DFT results

Compound & Case & Theory & Remark & Mg 2p3/2 binding energy (referenced to the vacuum level of the adsorbate-free surface, calibrated to one measured line) [eV] \\
\hline
clean MgO(100) & surface Mg atom (bonded to 4 O, and to O of the adsorbate; level with the adsorbate-free surface's top heavy atom; one of 3 alike) beside intact adsorbed Mo(CO)6, coverage 0.71 per nm² & r²SCAN ΔSCF on r²SCAN+rVV10 geometries & its lab check passed, but had no case like this; its calibration, in a metal, may not carry over; a bond of the surface opens & 54.09 \\